First-principles data

| formula | symmetry | method | spin–orbit lowering of the HSE06 gap E_g [eV] |
|---|---|---|---|
| hexagonal WB2P4 | P63mc, no. 186 | HSE06 with spin-orbit coupling | 0.00 |